Computed values

r²SCAN gives Cu4BaN2 [P-1] a formation energy of -0.16 eV/atom.
r²SCAN gives Ca2RuIn [R-3m] a formation energy of -0.27 eV/atom.
r²SCAN predicts that FeHfSi3 [P6_3/mmc] has a formation energy of -0.17 eV/atom.
r2SCAN+rVV10 predicts that PtO2(NO2)(NO3) [P21/c] has a formation energy of -0.33 eV/atom.
r²SCAN predicts that ZnCuYAs2 [P3m1] has a formation energy of -0.82 eV/atom.
r²SCAN predicts that La5As4H [I4/m] has a formation energy of -1.52 eV/atom.
r²SCAN predicts that Al7Co2Fe5 [C2/m] has a formation energy of -0.30 eV/atom.
r²SCAN predicts that Ni2Mn3Y [P6/mmm] has a formation energy of -0.23 eV/atom.
r2SCAN+U gives TiY3O6 [Cmmm] a formation energy of -3.49 eV/atom.
r2SCAN+U gives Ni2WO6 [P-3] a formation energy of -1.48 eV/atom.
r2SCAN+U gives Fe2Ca2O5 [P-3m1] a formation energy of -2.38 eV/atom. Experiment gives Fe2Ca2O5 (Pnma) a formation enthalpy of -511.3 kcal/mol, or -2.4636 eV/atom (298 K).
r2SCAN+U predicts that NiNa2O2 [I4/mmm] has a formation energy of -1.30 eV/atom.
r2SCAN+rVV10 gives Mn3ScP3 [Cmc2_1] a formation energy of -0.81 eV/atom.
r²SCAN gives ZrMo2O6 [P21/c] a formation energy of -2.63 eV/atom.
r2SCAN+rVV10 gives BiScSe3 [P63/mmc] a formation energy of -1.06 eV/atom.
r²SCAN predicts that orthorhombic perovskite ScYO3 has a formation energy of -3.85 eV/atom.
optB86b-vdW gives AlScZnMgS5 [P3m1] a formation energy of -1.39 eV/atom.
r²SCAN gives PtHf4Si5 [Pmmm] (spin-restricted) a formation energy of -0.80 eV/atom.
r²SCAN predicts that MnPdGe2 [P31m] has a formation energy of -0.25 eV/atom.
r2SCAN+U gives AlFeCu2O5 [Cc] a formation energy of -1.69 eV/atom.
r2SCAN+U predicts that InVO3 [Pcca] has a formation energy of -2.19 eV/atom.
r²SCAN predicts that Zr2N [P63/mmc] (no spin) has a formation energy of -1.30 eV/atom.
r²SCAN gives Zn3Pd2Co2 [I4/mmm] a formation energy of -0.33 eV/atom.
r2SCAN+rVV10 gives Cs2Ba3Bi4 [P21/c] a formation energy of -0.91 eV/atom.